* Ge3Si2C [#8], 12 GPa: TM mean density of states in a window of roughly ±0.2 eV centred on EF 0.094 states/eV per atom
* Al4Ni3Ru2Ti [#99]: MVS mean density of states in a window of roughly ±0.2 eV centred on EF 0.465 states/eV per atom
* BaCdAu2As2 [P-3m1]: HSE06 mean density of states in a window of roughly ±0.2 eV centred on EF 0.121 states/eV per atom
* bcc elemental iron [#229], -1.6% uniaxial strain parallel to [111]: LDA+SOC mean density of states in a window of roughly ±0.2 eV centred on EF 1.023 states/eV per atom, maximum local spin moment 1.991 μ_B, maximum magnitude of the site-projected orbital moment 0.046 μ_B; vs measured: unstrained Fe (Im-3m): ordered moment = 2.2 μB (for Fe, polarized neutron diffraction)
* InGaSe2Te [Cm]: HSE06+D3(BJ) mean density of states in a window of roughly ±0.2 eV centred on EF 0.066 states/eV per atom
* AuHf3N [#221], -2% (110) biaxial strain: PBEsol mean density of states in a window of roughly ±0.2 eV centred on EF 0.557 states/eV per atom, E(ε) − E(0) 13.85 meV/atom, average in-plane stress (tensile positive) -6.940 GPa
* InCaF6 [#225], +3% (001) biaxial strain: r2SCAN (remark: doubtful: the average over energy may be far from the value at the Fermi level itself, and can even change the other way) mean density of states in a window of roughly ±0.2 eV centred on EF 1.819 states/eV per atom
* Ga2Fe6N [#123]: HLE17 mean density of states in a window of roughly ±0.2 eV centred on EF 0.598 states/eV per atom, near-EF spin polarization -56.25 %, maximum local spin moment 2.609 μ_B
* ZnHgSeTe [#31]: MS-B86bl mean density of states in a window of roughly ±0.2 eV centred on EF 0.021 states/eV per atom
* BiNb2S6 [#12]: HSE06 mean density of states in a window of roughly ±0.2 eV centred on EF 0.094 states/eV per atom
* CoW6Ta [#123], in the unit cell of TaW6Mo: v2-sregTM mean density of states in a window of roughly ±0.2 eV centred on EF 0.547 states/eV per atom, near-EF spin polarization 4.42 %, maximum local spin moment 1.610 μ_B
* CuNiPdY3Si3 [#174]: TM mean density of states in a window of roughly ±0.2 eV centred on EF 0.315 states/eV per atom